First-principles data

La4Cs4Se3STe4 (R3m, No. 160) | MN15 (remark: doubtful: it includes the strain energy of another functional's geometry) | energy of mixing ΔE_mix (reference states: LaCsSeTe and LaCsSTe, both in space group R3m) 1.074 meV atom⁻¹
La2Pd3TiSn4 (C222, No. 21) | vdW-DF2 | D(E) averaged from about 0.4 eV below to about 0.4 eV above E_F 0.601 states/eV per atom
Ru2Rh2Co5Pt (C2/m, No. 12) | MACE-MPA-0 (machine-learned potential) | volume 13 Å3/atom
Li3AcBi2(11-20) (P-3m1, No. 164), slab thickness = 9.5 Å | DFT-LDA (remark: doubtful: it includes the strain energy of another functional's geometry) | surface formation energy 0.7 J/m²
MgCuP(10-10) (P63mc, No. 186), slab thickness = 10.2 Å | rev-vdW-DF2 (remark: doubtful: it includes the strain energy of another functional's geometry) | surface formation energy 1.1 J/m²
3C-silicon carbide, Si-site Li (Li_Si), substitution level 1/27 | DFT (PBEsol) (remark: doubtful) | highest spin magnetic moment among all atomic sites 0.022 μB
A15 V3Sb (Pm-3n, No. 223), Sb-site Ge (Ge_Sb), substitution level 1/8 | r2SCAN meta-GGA | D(E) averaged from about 0.4 eV below to about 0.4 eV above E_F 0.811 states/eV per atom
Ca4Nb4Sn3Ge (Amm2, No. 38) | HSE06 hybrid DFT | D(E) averaged from about 0.4 eV below to about 0.4 eV above E_F 0.475 states/eV per atom
GaAl2P3 (P63mc, No. 186), P-site Sb (Sb_P) (next to 4 Al), substitution level 1/18 | evGW0@r²SCAN | computed widest band gap in the vicinity of the Fermi level 2.167 eV | computed E_gap (HOMO-LUMO) 2.167 eV
Sc5SbSe5 (C2/m, No. 12) | DFT (PBEsol) | formation energy -1.6 eV/atom
BiSO (I4/mmm, No. 139) | SOGGA (remark: doubtful: it includes the strain energy of another functional's geometry) | formation energy -0.9 eV/atom
HBiSe2O6 (Cmc21, No. 36) | PBEsol+D3(BJ) (remark: doubtful: it includes the strain energy of another functional's geometry) | formation energy -0.8 eV/atom